First-principles data

According to r²SCAN+rVV10, BaNiSi (Pnma, No. 62) has a hyperbolic bandwidth of 0.00 eV, a chroma √(a*² + b*²) of 7, a lightness in CIE L*a*b* colour space of 72, a colour coordinate a* of -1, a b* component in CIE L*a*b* color space of 7 and a smallest eigenvalue of the plasma frequency tensor of 1.41 eV.
According to r²SCAN, In2KSn2 (I4/mmm, No. 139) has a hyperbolic bandwidth of 1.09 eV, a chroma √(a*² + b*²) of 9, a lightness in CIE L*a*b* colour space of 72, a colour coordinate a* of -1, a b* component in CIE L*a*b* color space of -9 and a smallest eigenvalue of the plasma frequency tensor of 1.92 eV.
According to r²SCAN+rVV10, Li4RbSb4 (Immm, No. 71) has a hyperbolic bandwidth of 1.80 eV, a chroma √(a*² + b*²) of 6, a lightness in CIE L*a*b* colour space of 72, a colour coordinate a* of -2, a b* component in CIE L*a*b* color space of -6 and a smallest eigenvalue of the plasma frequency tensor of 2.50 eV.
At the r²SCAN level, InMgPd (F-43m, No. 216) shows a hyperbolic bandwidth of 0.00 eV, a chroma √(a*² + b*²) of 14, a lightness in CIE L*a*b* colour space of 95, a colour coordinate a* of -4, a b* component in CIE L*a*b* color space of 13 and a smallest eigenvalue of the plasma frequency tensor of 7.68 eV.
At the r²SCAN level, Cu6HfSi6Y5 (P-31m, No. 162) shows a hyperbolic bandwidth of 0.00 eV, a chroma √(a*² + b*²) of 20, a lightness in CIE L*a*b* colour space of 72, a colour coordinate a* of 13, a b* component in CIE L*a*b* color space of 15 and a smallest eigenvalue of the plasma frequency tensor of 2.51 eV.
At the r²SCAN+rVV10 level, KIn2C4 (P6/mmm) shows a hyperbolic bandwidth of 0.46 eV, a chroma √(a*² + b*²) of 11, a lightness in CIE L*a*b* colour space of 73, a colour coordinate a* of -1, a b* component in CIE L*a*b* color space of -11 and a smallest eigenvalue of the plasma frequency tensor of 0.26 eV.
At the r²SCAN level, AlB2-type ZrB2 (P6/mmm) shows a hyperbolic bandwidth of 0.00 eV, a chroma √(a*² + b*²) of 3, a lightness in CIE L*a*b* colour space of 78, a colour coordinate a* of -1, a b* component in CIE L*a*b* color space of 3 and a smallest eigenvalue of the plasma frequency tensor of 4.39 eV.
At the r²SCAN+rVV10 level, BaSeTl2 (P4/mmm, No. 123) shows a hyperbolic bandwidth of 1.23 eV, a chroma √(a*² + b*²) of 12, a lightness in CIE L*a*b* colour space of 78, a colour coordinate a* of 10, a b* component in CIE L*a*b* color space of 7 and a smallest eigenvalue of the plasma frequency tensor of 0.36 eV.
At the r²SCAN level, Hg2Mg15Sr2 (R-3m, No. 166) shows a hyperbolic bandwidth of 0.00 eV, a chroma √(a*² + b*²) of 0.00, a lightness in CIE L*a*b* colour space of 91, a colour coordinate a* of 0.00, a b* component in CIE L*a*b* color space of 0.00 and a smallest eigenvalue of the plasma frequency tensor of 3.57 eV.
According to r²SCAN, ScSe2Y (P6_3/mmc, No. 194) has a hyperbolic bandwidth of 0.00 eV, a chroma √(a*² + b*²) of 2, a lightness in CIE L*a*b* colour space of 56, a colour coordinate a* of 1, a b* component in CIE L*a*b* color space of -1 and a smallest eigenvalue of the plasma frequency tensor of 3.06 eV.
At the r²SCAN level, As2BaCu2 (P4/nmm, No. 129) shows a hyperbolic bandwidth of 0.12 eV, a chroma √(a*² + b*²) of 13, a lightness in CIE L*a*b* colour space of 61, a colour coordinate a* of 3, a b* component in CIE L*a*b* color space of -13 and a smallest eigenvalue of the plasma frequency tensor of 2.28 eV.
At the r²SCAN level, Hf2ITe3 (P3m1, No. 156) shows a hyperbolic bandwidth of 0.28 eV, a chroma √(a*² + b*²) of 13, a lightness in CIE L*a*b* colour space of 64, a colour coordinate a* of 6, a b* component in CIE L*a*b* color space of 12 and a smallest eigenvalue of the plasma frequency tensor of 0.46 eV.